the gas-phase ion-pair formation e⁻ + LaCl2(NEt2) → LaCl(NEt2)⁺ (rearranged) + Cl⁻ + e⁻ was studied in CCSD(T)//ωB97X-D3(BJ) (remark: not checked against measurements), where its thermochemical threshold energy at 0 K equals 6.81 eV.
strontium and tantalum co-doped Hf$_{0.5}$Zr$_{0.5}$O$_2$, monoclinic P21/c polymorph, 6.25% and 12.5% of cation sites respectively (relaxed lattice parameters and positions (zero stress), one Hf$_{13}$Zr$_{13}$Ta$_4$Sr$_2$O$_{64}$ SQS, no configurational averaging) was studied in HSE06 on r²SCAN+rVV10 geometries (remark: not checked against measurements), where its calculated band gap (counting any defect levels) equals 5.10 eV.
Within r²SCAN on HSE06 geometries, a nearest-neighbor S$_{O}$–V$_{Hf}$ pair in monoclinic hafnium oxide (space group P2$_1$/c) (charge -1, spin 1/2, on the O site with 3 Hf at a mean 2.08 Å, about C1 symmetry, nucleus: O with 2 Hf at 1.96 to 1.98 Å, 2.37 Å from the atom with the most spin) (remark: this charge is never the stable one; in a test radical the isotropic part was over 25% off the all-electron value) is found to have an isotropic ¹⁷O hyperfine coupling a of -84.1 MHz and an axial ¹⁷O hyperfine coupling b (A∥ = a + 2b) of -30.8 MHz.
The reaction O-H* + Ta(NMe2)5 → O-Ta(NMe2)4* + HNMe2 (first ligand exchange) on hydroxylated bixbyite In2O3(111), with 3.4 bridging OH per nm² (1.78 nm² cell) was studied in HSE06-D3(BJ)//r²SCAN+rVV10 (remark: r2SCAN+rVV10 missed its lab check on barriers; a barrierless path may exist), where its activation barrier (from the adsorbed state) equals 0.16 eV and its transition-state energy (relative to the separated reactants) equals -1.37 eV.
Within r²SCAN+rVV10, the band of the antisymmetric C-H stretch of CH3 bonded to Sn (6 modes per cell) at the reacting site before the step O-SnMe3* + H2O → O-SnMe2(OH)* + CH4 (earlier: SnMe4 binds at O-H and loses Me as CH4) on amorphous InGaZnO$_4$ with a surface OH density of 6.9 nm⁻² (slab model with a cell area of 1.2 nm²) (remark: not checked against measurements; one small patch, and a learned potential made the glass) is found to have an infrared intensity (per cell, field normal to the surface) of 9.3 km/mol.
CH$_3$CH$_2$OH* → CH$_2$CH$_2$OH* + H* on Ru(0001) precovered with 2.9 CH$_2$CHCH$_2$/nm² (periodic surface cell of 1.02 square nanometres) was studied in harmonic transition-state theory on rev-vdW-DF2 (remark: this method missed its lab check on clean surfaces' barriers; any barrier to entering the layer is left out), where its log10 of the reaction probability per collision from the gas (300 °C, if the layer doesn't block it) equals -5.9.
The point defect Au$_{In}$ in InAl$_3$P$_4$ (space group P$\bar{4}$3m) (chemically ordered alloy, elemental reservoirs (Δμ$_i$ = 0 for all species)) was studied in HSE06 (remark: not checked against measurements), where its formation energy with Fermi level in mid gap equals 2.23 eV, its most stable charge with Fermi level in mid gap equals -1 e, its formation energy with Fermi level at valence band top (charge +1) equals 2.27 eV, its formation energy with Fermi level at valence band top (charge 0) equals 2.52 eV, its formation energy with Fermi level at valence band top (charge -1) equals 3.43 eV and its formation energy with Fermi level at valence band top (charge -2) equals 4.78 eV.
Within rev-vdW-DF2, SiH4 adsorbed on Mo(321) precovered with 7.2 Cl per nm² (1.11 nm² cell) (remark: an adsorbed state may be short-lived; it may split as it lands) is found to have a net Bader charge on the adsorbate of -0.38 e, a work function change on adsorption of -0.11 eV and a highest harmonic wavenumber of the adsorbate of 2146 cm-1.
Rh diffusion by exchange with a vacancy in NbC (niobium carbide) (space group Fm$\bar{3}$m) (on the Nb sublattice, in a pair with one Nb vacancy) was studied in r2SCAN (remark: this method missed its lab check), where its activation energy of diffusion at a fixed vacancy concentration equals 4.05 eV.
Within LAK ΔSCF on r²SCAN geometries, an O atom (neighbours Zn at 1.90 Å (which has 4 O), Zn at 1.92 Å (4 O), Zn at 1.93 Å (4 O), In at 2.58 Å (6 O); 2.68 Å from the defect) at interstitial H (charge -1; as H on metal; nearest metals Zn at 1.7 Å, In at 2.0 Å, Zn at 2.8 Å, In at 3.3 Å and Zn at 3.4 Å) in amorphous indium gallium zinc oxide with an atomic ratio of In:Ga:Zn = 1:1:4 (remark: not checked against measurements; a learned potential made the glass; usually not the lowest form at this charge; without the cell's charged background, about 0.2 eV higher per unit of positive charge) is found to have a core-level O 1s binding-energy shift (relative to its element's mean in the defect-free film) of -0.38 eV.
Within HISS, the point defect C$_{O}$ in hexagonal lanthanum oxide (spin magnetic moments of 1 and 2 μB in charge states +1 and 0, respectively, metastable in charge state 0) (remark: one charge is never the lowest (negative U); the host also self-traps holes; such values missed their lab check) is found to have a vertical emission energy if radiative (hole capture at charge 0) of 3.77 eV.
Within HSE06, a nearest-neighbor Ga$_{Si}$–Te$_{Si}$ pair in Si (silicon) (lowest-energy structure taken separately for each charge) is found to have a lowest principal value of the elastic dipole (positive if it expands the crystal) (charge +1, Fermi level at the valence band top) of 9.4 eV, a middle principal value of the elastic dipole (positive if it expands the crystal) (charge +1, Fermi level at the valence band top) of 10.0 eV and a highest principal value of the elastic dipole (positive if it expands the crystal) (charge +1, Fermi level at the valence band top) of 10.0 eV.
A freestanding NW (wire axis ∥ [110], D = 1.91 nm) of CoAl (cobalt aluminide) (space group Pm$\bar{3}$m) (modeled as a periodic Al$_{51}$Co$_{51}$ cell of 102 atoms) was studied in r²SCAN on rescaled PBEsol geometries (remark: this method missed its lab check on elements' work functions), where its work function equals 4.28 eV.
Within rev-vdW-DF2, a bilayer of GaSe-type GaInTe2 (Te-Ga-In-Te from the bottom) on GaSe-type GaInTe2 (Te-In-Ga-Te from the bottom) in AbbA BccB stacking (stacking written from the bottom layer up, anion sites capitalized) (remark: not checked against measurements; sensitive to the choice of valence shells) is found to have an interlayer spacing between the facing atomic planes of 3.328 Å.
the reaction SiCl2* → SiCl* + Cl* on Si-terminated Mo5Si3(110) was studied in rev-vdW-DF2 (remark: this method missed its lab check), where its activation barrier from the adsorbed reactant equals 0.77 eV and its energy of the transition state relative to the gas-phase reactant equals -1.79 eV.
Within RPBE ΔSCF on r²SCAN+rVV10 geometries, a Mo atom (in Cl4Mo; bonded to 4 Cl, and to 2 Au of the surface) of the adsorbed product of the step MoCl5 → MoCl4* + Cl* on adsorbate-free Au(111) (adsorbed at an areal density of 0.86/nm²) (remark: its lab check passed, but had no case like this; the real surface's full reconstruction is left out; its calibration, in a metal, may not carry over; the product may have lower forms; about the mean of a spin-split line; less sure for a transition metal in a compound) is found to have a core-level Mo 3d5/2 binding energy (from the Fermi level, calibrated to one measured line) of 228.46 eV.